## amorphous InGaZnO4 (cooled at 270 K/ps), In atom (bonded to 5 O at 2.06 to 2.35 Å), defect-free, quenched sample 4
r2SCAN results
remark: such values missed their lab check, which had only other elements; a learned potential made the glass
¹¹⁵In quadrupole coupling C_Q (eQV_zz/h): 243 MHz
EFG asymmetry parameter η: 0.51